B3LYP-D4/C-PCM gives the third transition state in the aqueous oxidation of the Ge-Sn bond of GeF3-SnH3 (a cluster model of GeSn) by H2O2 (3 further explicit waters, etchant at 1 mol/L, multistep oxidation; at this point: Sn-O forms, Ge-Sn breaks and Ge-O breaks) a distance between the central Ge and the leaving Sn of 3.033 Å and an absolute value of the imaginary frequency of 143 cm^-1.
B3LYP-D4/C-PCM gives the first intermediate in Ge–Sn bond rupture by aqueous OH⁻ attack on a Ge(OH)$_{3}$–SnH$_{3}$ cluster representing GeSn (3 further explicit waters, etchant at 1 mol/L, associative path; at this point: adduct) a distance between the central Ge and the leaving Sn of 2.635 Å.